First-principles data

rock-salt niobium(IV) carbide, uniaxially strained by +1.5% along [111] by HSE06 hybrid DFT → frequency of the lowest Γ-point optical mode (negative values denote imaginary frequencies) 535.4 cm-1
ZnZr6Sn (space group P-6m2, #187) by PET-OMAD-S (machine-learned potential) → frequency of the lowest Γ-point optical mode (negative values denote imaginary frequencies) 78.30 cm-1